LAK run on Cl interstitial in an amorphous HfO2 stack sandwiched between TiN(001) electrodes, with 5.2 more O atoms per nm², 2.3 Å from the outermost atomic plane of the electrode at interface 1, 8.6×10¹³ cm⁻² (remark: one site in one model; the defect moves or rebonds away from this site) finished: electrons donated by the defect to the electrode (Bader) = -0.66, qB(Cl), the net Bader charge = -0.71 e